Simulation summary

We ran PET-OMat-S+D3(BJ) (machine-learned potential) on NaBe2Zn2P3 [R3m] (R3m order with 67% unlike pairs) and found that its transverse sound velocity v_t of the polycrystalline aggregate is 3.246 km s⁻¹ and its Debye temperature from elastic constants is 426.8 K.
We ran rev-vdW-DF2 on SrAg2Te2 [I4/mmm] and found that its transverse sound velocity v_t of the polycrystalline aggregate is 1.419 km s⁻¹ and its Debye temperature from elastic constants is 156.9 K.
When Hf2ZnAl [Pmmm] is calculated with HSE12, the transverse sound velocity v_t of the polycrystalline aggregate is 2.268 km s⁻¹ and the Debye temperature from elastic constants is 285.1 K.
When Co2Pt4AuCu [P4mm] is calculated with DFT (PBEsol), the transverse sound velocity v_t of the polycrystalline aggregate is 2.167 km s⁻¹ and the Debye temperature from elastic constants is 302.2 K.
When Zr2PdAuGa2 [P3m1] (P3m1 order with 25% unlike pairs) is calculated with PET-OMAD-S (machine-learned potential), the transverse sound velocity v_t of the polycrystalline aggregate is 1.949 km s⁻¹ and the Debye temperature from elastic constants is 252.0 K.